[GGA-PBEsol] ordered Cs0.5Rb0.5MgSb [#99]: bulk modulus K = 20 GPa
[GGA-PBEsol] SrCa2PbSe4 [#10]: bulk modulus K = 51 GPa
[r²SCAN] MgP2 [#98]: bulk modulus K = 50 GPa
[SevenNet-l3i5 (machine-learned potential)] SrPt2Au3 [#191]: bulk modulus K = 123 GPa
[CHGNet 0.3.0 (machine-learned potential)] Rb2VCl3F [#71] (remark: not the ground state): bulk modulus K = 21 GPa
[SevenNet-0 (machine-learned potential)] BaSr3Co2Pd2N2 [Fmmm]: bulk modulus K = 59 GPa
[GGA-PBEsol] Mg3HfZr2Ir3In3 [#44]: bulk modulus K = 143 GPa
[rVV10] ordered VI0.75Br1.25 [#8] (remark: not the ground state): bulk modulus K = 25 GPa